Simulation summary

[HSE06 hybrid DFT] Ag₆InSb (I4/mmm, no. 139): elastic stiffness constant C33 = 99.62 GPa, elastic stiffness constant C44 = 33.40 GPa, ν_VRH = 0.386, aggregate compressional wave velocity V_P = 3.260 km/s, shear sound speed (polycrystalline) = 1.406 km/s, Debye temperature (elastic) = 175.5 K
[SCAN] TaMoN (P4/nmm, no. 129), at 3 GPa: theoretical band gap E_g = 0.00 eV
[PET-OMat-S (machine-learned potential)] IrCo4Ni3 (P3m1) (remark: without LO-TO splitting): ω_max(Γ) = 279 cm^-1
[rMS-RPBEl] Ti₇AlN₂ (Fm3̄m, no. 225): heat of formation = -0.81 eV atom⁻¹
[GGA-PBEsol] CsTlMnCl₄Br₂ (I4̄m2, no. 119): net magnetic moment μ = 0.33 μ_B/atom
[GGA-PBEsol] GaAl4N2P3 (I-4m2), +0.5% uniaxial strain along [001]: energy difference ΔE with respect to the unstrained lattice = 0.077 meV per atom, uniaxial stress (tension positive) = 0.326 GPa
[GGA-PBEsol] Co2Pt2Cu3 (C2/m), +0.75% biaxial strain in the (001) plane: V/N = 12.5 Å^3/atom
[GGA-PBEsol] YMn2B2 (I4/mmm): V/N = 11.5 Å^3/atom